Computed values

calcium–vanadium neutral-atom pair in isolation, lowest-energy state found, zero impact parameter, as a function of c.m. collision energy / scalar-relativistic LDA (remark: not checked against measurements) / distance of closest approach (at 1000 eV) 0.4837 Å / distance of closest approach (at 3000 eV) 0.3236 Å
diamond-cubic germanium, Sn–H complex (Sn(Ge)–H(i)), μ_tot(q = 0) = 1 μB, μ_tot(q = -1) = 0 μB / HSE (remark: one charge is never the lowest (negative U)) / mass-weighted displacement ΔQ between the charge states (0/-1) 2.42 amu^½ Å / largest displacement of an atom between the charge states (0/-1) 0.14 Å
W_2 cluster supported on a MoSe2 monolayer / r2SCAN+rVV10 (remark: this method missed its lab check; reactions weren't searched for, so a lower one may exist) / energy of a form that breaks surface bonds, relative to the lowest intact form -4.44 eV
a-In-Zn-O (cation ratio In:Zn = 5:1), O atom (bonded to 4 In; 3.70 Å from the defect) at interstitial H (charge -1; as a hydroxyl; nearest metals In at 2.7 Å, In at 2.8 Å, In at 2.8 Å, In at 2.8 Å and In at 2.9 Å) / HSE06 on r2SCAN geometries (remark: such values missed their lab check; a learned potential made the glass; metals trap two of the electrons, and in HSE06 such forms are almost never as stable as charge +1; includes a lasting rearrangement of the glass) / quadrupole coupling C_Q of ¹⁷O 1.84 MHz
transfer of CH3CH(CH2)CH3 from adsorbed Al(CH3CH(CH2)CH3)I to the Al-terminated Al3Ta(110) surface leaving adsorbed AlI / rev-vdW-DF2 (remark: this method missed its lab check) / activation barrier from the adsorbed reactant 0.68 eV
the gas-phase ion-pair formation e⁻ + SnH3(SiMe3) → SnH2(SiMe3)⁺ + H⁻ + e⁻ / ωB97M-V//ωB97X-D3(BJ) (remark: not checked against measurements) / thermochemical threshold energy at 0 K 8.94 eV
gas-phase dissociation MoOCl(NEt2)⁺ → MoCl(NEt2) + O⁺ / ωB97M-V//ωB97X-D3(BJ) (remark: not checked against measurements) / dissociation energy at 0 K 12.87 eV
reaction Mo(acac)3(g) + 9 H2O(g) → Mo(s) + 15 CO(g) + 39/2 H2(g), acac: acetylacetonate / ωB97M-V with measured sublimation enthalpies (remark: this method missed its lab check) / reaction enthalpy at 298 K 18.43 eV
the aqueous conversion of [Cd(OH)(H2O)5]⁺ (octahedral, singlet) to [Cd(OH)(H2O)4]⁺ (trigonal bipyramidal, singlet), balanced by liquid water / LC-ωPBE-D3(BJ)/SMD//B3LYP-D4 with no outer waters (remark: not checked against measurements) / standard Gibbs energy change at 25 °C -3.9 kJ/mol
N dangling bond (backed by two Si) with added H near the interface of SiO2 on Si3N4, z = 6.6 Å into amorphous Si3N4, with z = 0 at interface 2 / HSE (remark: one site in one model; this method missed its lab check) / isotropic N-14 hyperfine coupling of the atom with the most spin (charge state +1) 17.0 MHz
germanium–iridium neutral-atom pair in isolation, CM-frame energies, classical scattering off the repulsive wall of the lowest electronic state found / scalar-relativistic MP2 (remark: not checked against measurements) / momentum-transfer cross section (at 100 eV) 4.58 Å² / momentum-transfer cross section (at 300 eV) 3.02 Å²
t-Hf0.5Zr0.5O2 (P42/nmc), in-plane lattice fixed to the polar phase's (001) plane at -1% biaxial strain, most stable orientation of this phase, one Hf16Zr16O64 special quasirandom structure / r2SCAN+rVV10 / effective coordination number of Hf 6.6 / mean bond length of Hf 2.135 Å / effective coordination number of Zr 6.7 / mean bond length of Zr 2.148 Å / effective coordination number of O 3.3 / mean bond length of O 2.142 Å
amorphous In-Ga-Zn oxide (In:Ga:Zn = 1:2:1), O atom (bonded to 2 Ga and 2 Zn; 3.61 Å from the defect) at interstitial H (charge -1; as H on metal; nearest metals Ga at 1.7 Å, Zn at 1.7 Å, Ga at 2.5 Å, Zn at 2.7 Å and Ga at 3.0 Å) / r²SCAN (remark: not checked against measurements; a learned potential made the glass; usually not the lowest form at this charge; includes a lasting rearrangement of the glass; without the cell's charged background, about 0.2 eV higher per unit of positive charge; with the core hole its sign may differ) / initial-state O 1s binding-energy shift (relative to its element's mean in the defect-free film) 0.05 eV / initial-state O 1s binding-energy shift (relative to the same atom without the defect) 0.19 eV
bare NiSi(010), in the setting Pnma, whose b is the shortest axis, surface Ni atom (bonded to H and 4 Si; 0.1 Å above the adsorbate-free surface's top heavy atom) beside intact adsorbed SiH3Cl, coverage 0.89 per nm² / RPBE ΔSCF on r2SCAN+rVV10 geometries (remark: its lab check passed, but had no case like this; the thin slab distorts; the surface is metastable, as it has a lower form; partly dissociated, with a bond stretched by over 18%; at best metastable, as a reacted form is lower) / core-level Ni 2p3/2 binding-energy shift (relative to the substrate's own line) -0.80 eV
bare W(110), (diisopropylamino)silane adsorbed on a full inhibitor layer of (dimethylamino)trimethylsilane (bound by SiMe3(NMe2) → SiC5H14N* + ½ H2; 2.0 per nm²), less one molecule per cell,, 1.48 nm² cell, gas at 10 Pa / transition-state theory on rev-vdW-DF2//r2SCAN+rVV10 (remark: not checked against measurements; with estimated vibrations) / log10 of the equilibrium fractional coverage by the intact molecule, ignoring reactions (250 °C) 0.0
otherwise H-passivated Si(111) surface, reaction SiHCl3(g) → SiCl3* + H* (dissociative adsorption) at two neighbouring top atoms (bare Si and bare Si), A = 1.15 nm² per surface cell / rev-vdW-DF2//r2SCAN+rVV10 (remark: not checked against measurements) / adsorption energy before reaction (negative if bound) -0.37 eV / reaction energy (from the separated reactants to the product) -2.64 eV
amorphous phase of In-Ga-Zn-O with 4:2:3 cation stoichiometry, In atom (bonded to 5 O and 1 H; to 5 O without the defect; 2.39 Å from the defect) at interstitial H (charge -1; as H on metal; nearest metals Zn at 1.7 Å, Zn at 1.8 Å, In at 2.4 Å, In at 3.2 Å and Ga at 3.2 Å) / LAK on r2SCAN geometries (remark: such values missed their lab check, which had only other elements; a learned potential made the glass; usually not the lowest form at this charge; includes a lasting rearrangement of the glass) / quadrupole coupling C_Q of ¹¹⁵In -115 MHz
the aqueous equilibrium [Ce(SO4)(H2O)7]⁺ ⇌ [Ce(SO4)(OH)(H2O)6] + H⁺, ligand, in any protonation state: sulfate / PBE0-D3(BJ)/SMD//B3LYP-D4 with 12 explicit outer waters (remark: the same calculation in ωB97M-V/SMD missed its lab check; the method's mean absolute error on like measurements is 2.2 log units) / pKa at 25 °C 9.3
hydroxylated m-HfO2(-111) with terminal and bridging OH coverages of 2.3 and 2.3 nm⁻², O atom (bonded to C and Si, and to Hf of the surface) of intact adsorbed SiMe3(OMe), areal coverage of 0.76 per square nanometer / PBEsol ΔSCF on r2SCAN+rVV10 geometries (remark: not checked against measurements; at best metastable, as a reacted form is lower) / core-level O 1s binding-energy shift (relative to O bonded to C and Si in gaseous SiMe3(OMe)) 0.47 eV
silylated SiO2 (α-cristobalite, (101) face) with 2.4 –OSi(CH₃)₃ and 2.4 residual OH per nm², C atom (bonded to H, O and 2 C) of intact adsorbed AlMe2(OiPr), areal coverage of 0.61 per square nanometer / r2SCAN+rVV10 (remark: one of several forms of this termination) / bond length C-H 1.10 Å / bond length C-O 1.41 Å / bond length C-C 1.52 Å / height above the adsorbate-free surface's top heavy atom -0.1 Å
amorphous phase of In-Ga-Zn-O with 1:3:6 cation stoichiometry, Zn atom (neighbours O at 1.98, 2.00 and 2.05 Å; H at 1.62 Å; nearest metal Zn at 3.00 Å; 1.62 Å from the defect) at an O vacancy holding one H (charge -1; as H on metal; the missing O was bonded to 1 Ga and 2 Zn; nearest metals Ga at 1.5 Å, Zn at 1.7 Å, Zn at 1.8 Å, Zn at 2.7 Å and Ga at 3.3 Å) / HSE06 ΔSCF on r2SCAN geometries (remark: not checked against measurements; a learned potential made the glass; metals trap two of the electrons, and in HSE06 such forms are almost never as stable as charge +1; without the cell's charged background, about 0.2 eV higher per unit of positive charge) / core-level Zn 2p binding-energy shift (relative to its element's mean in the defect-free film) -0.03 eV
reaction Zr(SiH3)4(g) + e⁻ → Zr(SiH3)3⁻(g) + SiH3(g) / B2GP-PLYP-D3(BJ)//ωB97X-D3(BJ) (remark: not checked against measurements) / thermochemical threshold energy at 0 K 0.49 eV
GaN in the NaCl (B1) structure containing 33.3% scandium on the metal sites, zero stress, one Ga32Sc16N48 special quasirandom structure (SQS) / HSE06 on r2SCAN+rVV10 geometries (remark: not checked against measurements) / highest filled level relative to the wurtzite phase's (aligned at the anions) 0.60 eV / lowest empty level relative to the wurtzite phase's (aligned at the anions) 0.05 eV
C incorporated interstitially just under the mixed Al–Co termination of CoAl(110), 1.5 carbon atoms per nm², in the most stable of the sites lying 2.15 to 4.3 Å under the surface / RPBE on rescaled rev-vdW-DF2 geometries (remark: the same calculation in rev-vdW-DF2 missed its lab check on pure metals; a whole plane shifted sideways, so it may depend on the slab's size) / absorption energy (C taken from gaseous CH4 minus 2 H2, negative if exothermic) 4.17 eV / energy relative to C on the surface 2.24 eV
wurtzite zinc(II) oxide, Mn-for-Zn substitution (Mn(Zn)), charge +1, spin 2, about Cs symmetry, nucleus: Zn with 4 O at 1.95 to 2.00 Å, 3.28 Å from the atom with the most spin / PBEsol on HSE06 geometries (remark: the isotropic part lacks core polarization) / isotropic ⁶⁷Zn hyperfine coupling a 2.35 MHz / axial ⁶⁷Zn hyperfine coupling b (A∥ = a + 2b) 0.23 MHz
strontium platinum germanide SrPtGe3 in I4mm, no. 107, after r2SCAN structural relaxation / GGA-PBEsol / ballistic conductance per area (across the (001) plane) 0.361 ×10¹⁵ S/m² / ballistic conductance per area (across the (100) plane) 0.447 ×10¹⁵ S/m² / ballistic conductance per area (across the (110) plane) 0.443 ×10¹⁵ S/m² / ballistic conductance per area (across the (101) plane) 0.442 ×10¹⁵ S/m² / ballistic conductance per area (across the (111) plane) 0.439 ×10¹⁵ S/m²
sphalerite-structure Al0.75Sc0.25N:La (8.33 at.% of cations), zero stress, one Al32Sc12La4N48 special quasirandom structure (SQS) / DFT-LDA (remark: not checked against measurements) / lattice constant a 4.546 Å
Ir(acac)(CO)2 + CH4 → IrH(acac)(CH3)(CO)2 (gas-phase oxidative addition), acac: acetylacetonate / PBE0-D3(BJ)//ωB97X-D3(BJ) (remark: the same calculation in ωB97M-V missed its lab check on activation energies) / activation enthalpy at 298 K (from separated reactants, singlet path) 163.4 kJ/mol
the reaction SiH2Cl2* → SiHCl2* + H* on Si-terminated C54-TiSi2(111) precovered with 8.8 Br per nm², 1.36 nm² cell / harmonic transition-state theory on r2SCAN+rVV10//rev-vdW-DF2 (remark: the same calculation in rev-vdW-DF2 missed its lab check on clean surfaces' barriers; the layer has a lower arrangement that the search missed; the surface itself rearranges; counts from the reactant's rearranged layer; the top may be too high, as its layer is in a higher form than the reactant's; the search may have missed a lower arrangement of the layer; may include a further rebuilding of the surface; the layer is metastable) / log10 of the reaction probability per collision from the gas (300 °C, if the layer doesn't block it) -19.1
the aqueous reaction HF + SiH(OH)2(OSiH3) → SiH3(OH) + SiHF(OH)2, undissociated molecules at 1 mol/L in pure water, no explicit solvent / ωB97M-V/SMD//B3LYP-D4 (remark: checked against only a few measurements; the continuum hydrates HF too weakly) / Gibbs energy of reaction at 25 °C -31.6 kJ/mol / electronic energy of reaction -24.2 kJ/mol
dissociative electron attachment to gas-phase AsH(CF3) yielding As(CF3)⁻ + H / B2GP-PLYP-D3(BJ)//ωB97X-D3(BJ) (remark: not checked against measurements) / thermochemical threshold energy at 0 K 1.16 eV
reaction Co(EtCp)* → Co(cyclo[C(CHCH3)CHCHCHCH])* + H* on Si-terminated CoSi2(111) / harmonic transition-state theory on RPBE//rev-vdW-DF2 / log10 of the forward rate constant in s⁻¹ (200 °C) 2.7 / log10 of the forward rate constant in s⁻¹ (300 °C) 4.5 / log10 of the forward rate constant in s⁻¹ (400 °C) 5.8 / log10 of the backward rate constant in s⁻¹ (300 °C, per site at unit coverages) 6.9